Computed values

## Al<sub>5</sub>AsGaN<sub>5</sub> (P1, No. 1), under biaxial strain of +2.4% in the (001) plane
HSE06 results
calculated direct gap E<sub>g</sub>,dir: 1.765 eV
strain energy: 12.59 meV/atom
average in-plane stress (tensile positive): 6.767 GPa

## Au<sub>3</sub>S<sub>3</sub>TeV (R3m, No. 160)
PBEsol results
calculated direct gap E<sub>g</sub>,dir: 0.806 eV

## CH<sub>4</sub>N<sub>2</sub>Se (P4/nmm, No. 129), at p = 0.5 GPa
HSE06+D3 results
calculated direct gap E<sub>g</sub>,dir: 4.783 eV
reciprocal of the direction-averaged inverse hole effective mass: 1.619 m0

## C<sub>16</sub>H<sub>30</sub>Si<sub>2</sub> (P-1, No. 2)
sX-LDA results
calculated direct gap E<sub>g</sub>,dir: 4.583 eV
reciprocal of the direction-averaged inverse hole effective mass: 3.755 m0

## tetragonal strontium molybdate(VI), at p = 4 GPa
DSH results
calculated direct gap E<sub>g</sub>,dir: 6.875 eV

## LiBaPb3B3N6 (R-3m)
DD-r2SCANH results
calculated direct gap E<sub>g</sub>,dir: 2.185 eV

## Sc2O2Se (Immm)
PBE0 results
calculated direct gap E<sub>g</sub>,dir: 4.570 eV

## Bi2O3 (P-421c), +1% uniaxial strain along [110]
HSEsol results
calculated direct gap E<sub>g</sub>,dir: 2.747 eV
measured: unstrained Bi2O3 (β, tetragonal, P-421c): band gap = 2.58 eV

## BrHIY (P-3m1, No. 164)
HSE06+D3(BJ) results
calculated direct gap E<sub>g</sub>,dir: 4.185 eV
reciprocal of the direction-averaged inverse hole effective mass: 1.319 m0

## C<sub>4</sub>H<sub>6</sub>N<sub>2</sub>Te<sub>2</sub>Si (Pmmn, No. 59), at p = 1 GPa
GW (G0W0@HSE06) results
calculated direct gap E<sub>g</sub>,dir: 5.118 eV

## C3H9ClSi (P21/m), +1.8% shear strain between [001] and [010]
M08-SO results
calculated direct gap E<sub>g</sub>,dir: 9.113 eV

## AsNS2Cl6 (Immm)
evGW0@r2SCAN results
calculated direct gap E<sub>g</sub>,dir: 3.858 eV

## SnSiC4N8 (P-43m)
HSE06 results
calculated direct gap E<sub>g</sub>,dir: 5.232 eV

## dimagnesium tricarbide (Mg<sub>2</sub>C<sub>3</sub>) (Pnnm, No. 58), +2% biaxial strain parallel to (001), zero out-of-plane strain
HSE06 results
calculated direct gap E<sub>g</sub>,dir: 3.337 eV
reciprocal of the direction-averaged inverse hole effective mass: 1.163 m0
strain energy: 7.610 meV/atom
average in-plane stress (tensile positive): 4.797 GPa

## chalcopyrite CuGaSe2 (I-42d)
EV93 results
calculated direct gap E<sub>g</sub>,dir: 0.594 eV
measured: band gap = 1.68 eV (chalcopyrite)

## In2S3 (R-3c), +1% uniaxial strain along [11-20]
HSE06 results
calculated direct gap E<sub>g</sub>,dir: 1.668 eV
strain energy: 0.549 meV/atom
uniaxial stress (+ tensile, − compressive): 0.826 GPa
measured: unstrained In2S3 (β, I41/amd): smallest direct gap = 2.03 eV (300 K, optical)